First-principles data

formula  case  method  remark  result
AlN(10-10), with one F on each top Al and one H on each top N, after replacing 1.1 N per nm² by 3 F each  cell area 0.93 nm²  r2SCAN+rVV10  a rebuilt layer, which a real surface needn't reach; from a provisional projection  average F–Al ICOHP of added F bonded to 1 Al -7.26 eV; mean F-Al bond order (ICOBI) for added F bonded to 1 Al 0.62
fluorinated α-Al2O3(0001), with 15.3 bridging F per nm², after replacing 2.2 O per nm² by 2 F each  1.37 nm² cell  r2SCAN+rVV10  a rebuilt layer, which a real surface needn't reach; from a provisional projection  average F–Al ICOHP of added F bonded to 2 Al -4.99 eV; mean F-Al bond order (ICOBI) for added F bonded to 2 Al 0.36